DFT-r2SCAN gives Pt2Mo-type MoNi₂ a ΔE_f of 0.0 eV per atom. DFT-HSE06 gives Na₄ZnSb₂ (R-3m) a ΔE_f of -0.4 eV per atom. N12 gives Ga₃Sb₃Te₄Se₂ (P-1) a ΔE_f of -0.1 eV per atom. DFT-r2SCAN gives K₂CdGeS₄ (I-4) a ΔE_f of -1.0 eV per atom. DFT (LDA) gives Cd₂MgS₂Te (I-4m2) a ΔE_f of -0.8 eV per atom. DFT (LDA) gives CaMg₆Y (P4/mmm) a ΔE_f of -0.1 eV per atom. r²SCAN+rVV10 predicts that In₂Ga₂P₃Bi (Cmm2) has a ΔE_f of -0.2 eV per atom. PET-OMat-S+D3(BJ) (machine-learned potential) predicts that BaLi₂Te₂ (I4/mmm) has a ΔE_f of -1.3 eV per atom. vdW-DF gives HfSnS₂Te₂ (P3m1) a ΔE_f of -0.7 eV per atom. DFT-HSE06 predicts that Be₂Zn₂Se₃S (Cm) (remark: doubtful: it includes the strain energy of another functional's geometry) has a ΔE_f of -0.9 eV per atom. r²SCAN+SOC predicts that BeZnPb₂P₂As₂ (P1) has a ΔE_f of -0.1 eV per atom. DFT-HSE06 predicts that Sc₂CO (R-3m) has a ΔE_f of -2.0 eV per atom. SevenNet-l3i5 (machine-learned potential) predicts that MgAg₂TiS₄ (I-42m) has a ΔE_f of -0.8 eV per atom. DFT-r2SCAN predicts that SrAl2Te2Se2 (Pnc2) has a ΔE_f of -1.2 eV per atom. DFT-PBEsol predicts that RbAgGe₂ (P4/mmm) has a ΔE_f of 0.5 eV per atom. DFT-PBEsol predicts that NbTi3Si4 (Pmm2) has a ΔE_f of -0.5 eV per atom. DFT-HSE06 gives SrNiMnZn (R3m) a ΔE_f of -0.1 eV per atom. DFT-r2SCAN gives KLi4NBr2 (R-3m) a ΔE_f of -1.1 eV per atom. SevenNet-l3i5 (machine-learned potential) predicts that K₂AlF₆ (P-3m1) has a ΔE_f of -2.9 eV per atom. DFT-PBEsol gives In₇PAs₆ (R3m) a ΔE_f of -0.2 eV per atom. r²SCAN+SOC predicts that CaAuZn₃ (I4mm) has a ΔE_f of -0.4 eV per atom. MACE-MPA-0 (machine-learned potential) gives LaNiGa5 (P4/mmm) a ΔE_f of -0.5 eV per atom. MS0 gives Hf₂ZrSiO₈ (I-4) a ΔE_f of -3.5 eV per atom. DFT-HSE06 gives Al3Tl2P3S3 (Pm) a ΔE_f of -0.5 eV per atom.